CSe2 [Pa-3, No. 205], at a pressure of 0.5 GPa
functional: r²SCAN+D3(BJ)
ΔH relative to Cmce: 8.280 meV per atom